Calculated properties

uncovered amorphous Al2O3 surface, top Al atom (originally bonded to 3 O) carrying 3 Cl and 2 CO (the surface has 3 H on its O atoms), 1.11 nm² supercell
functional: r²SCAN+rVV10
remark: a state may be metastable; one patch of a glass that a learned potential made
Bader net atomic charge (NAC) of Al: 2.53 e
total Bader charge on the ligands: -2.53 e
Δz of the Al atom (positive outward): 1.90 Å
minimum Al-surface bond length: 1.82 Å
number of unbroken bonds between the Al atom and the surface: 1

Al on N's site in a stack of monoclinic HfO2(010) between TiN(001) electrodes with 7.5 more O per nm², electrode termination layer at interface 1, number of Ti neighbours = 5, sheet density 9.4×10¹³/cm²
functional: LAK
remark: one site in one model; the defect moves or rebonds away from this site; includes another atom's leaving its site
Bader effective charge of the Al atom (negative = electrons gained): 2.55 e

α-AlF3(01-12) with one added AlF3 unit, added Al atom (originally bonded to 5 F) carrying 1 CO, 1.92 nm² cell
functional: r²SCAN+rVV10
remark: a state may be metastable
Bader net atomic charge (NAC) of Al: 2.62 e
total Bader charge on the ligands: 0.02 e
Δz of the Al atom (positive outward): 0.54 Å
minimum Al-surface bond length: 1.79 Å
number of unbroken bonds between the Al atom and the surface: 2